Calculations on Mg2SSe (P4/mmm) with PBEsol yield an E_f of -1.36 eV/atom.

Calculations on a sheet of Zr3TiTe4P2 with PBEsol yield an E_f of -1.09 eV/atom.

With PBEsol, we obtain for CuInTe2 (I-42d) an E_f of -0.23 eV/atom. In the lab, it shows a formation enthalpy of -107.1 kJ/mol.

With PBEsol, we obtain for Ta2V2C3N (Fmm2) an E_f of -0.44 eV/atom.